{"compound": "Rh3Zn5", "space_group": "Cmmm", "method": "DFT (r2SCAN)", "per-atom electron population of the occupied Rh(4d) states": 8.8, "occupied Rh 4d band centre relative to EF [eV]": -2.41, "per-atom electron population of the occupied Zn(3d) states": 10, "occupied Zn 3d band centre relative to EF [eV]": -7.44}
{"compound": "Sr2AgZn3Ge4", "space_group": "P-4m2", "method": "DFT (r2SCAN)", "per-atom electron population of the occupied Ge(4p) states": 3.7, "occupied Ge 4p band centre relative to EF [eV]": -2.64}
{"compound": "Cs2Au2Cd3", "space_group": "C2/m", "method": "DFT (r2SCAN)", "per-atom electron population of the occupied Cs(5p) states": 6.0, "occupied Cs 5p band centre relative to EF [eV]": -10.45, "per-atom electron population of the occupied Au(5d) states": 9.9, "occupied Au 5d band centre relative to EF [eV]": -4.39, "per-atom electron population of the occupied Cd(4d) states": 10, "occupied Cd 4d band centre relative to EF [eV]": -9.22}
{"compound": "Rb2AgCuCl4", "space_group": "Fddd", "method": "r2SCAN+rVV10", "per-atom electron population of the occupied Cl(3p) states": 5.7, "band center ε_3p − E_VBM of occupied Cl states [eV]": -3.51}
{"compound": "C18H30Cl2O2P2PtS2", "space_group": "P-1", "method": "r2SCAN+rVV10", "per-atom electron population of the occupied Pt(5d) states": 8.8, "band center ε_5d − E_VBM of occupied Pt states [eV]": -2.09, "per-atom electron population of the occupied H(1s) states": 0.6, "band center ε_1s − E_VBM of occupied H states [eV]": -4.93, "per-atom electron population of the occupied C(2p) states": 3.0, "band center ε_2p − E_VBM of occupied C states [eV]": -4.56}
{"compound": "TbNiAl4", "space_group": "Cmcm", "method": "DFT (r2SCAN)", "per-atom electron population of the occupied Tb(5d) states": 2.5, "occupied Tb 5d band centre relative to EF [eV]": -2.55, "per-atom electron population of the occupied Ni(3d) states": 8.9, "occupied Ni 3d band centre relative to EF [eV]": -2.60, "per-atom electron population of the occupied Al(3p) states": 2.2, "occupied Al 3p band centre relative to EF [eV]": -3.50}
{"compound": "Ca2Ag5Zn5", "space_group": "Pmmm", "method": "DFT (r2SCAN)", "per-atom electron population of the occupied Ag(4d) states": 9.9, "occupied Ag 4d band centre relative to EF [eV]": -5.24, "per-atom electron population of the occupied Zn(3d) states": 10, "occupied Zn 3d band centre relative to EF [eV]": -7.58}
{"compound": "In10SnS14", "space_group": "Pm", "method": "DFT (r2SCAN)", "per-atom electron population of the occupied In(5s) states": 1.0, "band center ε_5s − E_VBM of occupied In states [eV]": -5.73, "per-atom electron population of the occupied In(5p) states": 1.5, "per-atom electron population of the occupied Sn(5s) states": 1.8, "band center ε_5s − E_VBM of occupied Sn states [eV]": -5.33, "per-atom electron population of the occupied Sn(5p) states": 1.6}
{"compound": "Li2Mn(SO4)2·2H2O", "space_group": "P21/c", "method": "r2SCAN+U+rVV10", "per-atom electron population of the occupied O(2p) states": 5.0, "band center ε_2p − E_VBM of occupied O states [eV]": -4.23}
{"compound": "Cu2GaAlS4", "space_group": "I-4", "method": "DFT (r2SCAN)", "per-atom electron population of the occupied S(3p) states": 4.8, "band center ε_3p − E_VBM of occupied S states [eV]": -4.27}
{"compound": "BaMnAsF", "space_group": "P4/nmm", "method": "DFT (r2SCAN)", "per-atom electron population of the occupied Ba(5p) states": 6.0, "band center ε_5p − E_VBM of occupied Ba states [eV]": -13.14, "per-atom electron population of the occupied Mn(3d) states": 5.5, "band center ε_3d − E_VBM of occupied Mn states [eV]": -2.90, "per-atom electron population of the occupied As(4s) states": 1.7, "band center ε_4s − E_VBM of occupied As states [eV]": -10.43}
{"compound": "NaIn(PO4)F", "space_group": "C2/c", "method": "DFT (r2SCAN)", "per-atom electron population of the occupied O(2p) states": 5.0, "band center ε_2p − E_VBM of occupied O states [eV]": -2.33, "per-atom electron population of the occupied F(2p) states": 5.6, "band center ε_2p − E_VBM of occupied F states [eV]": -3.79}